We ran PBE on SnSi5C6 (space group P3m1, No. 156) and found that its lowest q = 0 optical phonon frequency ν_opt (minus sign if imaginary) is 90.19 1/cm.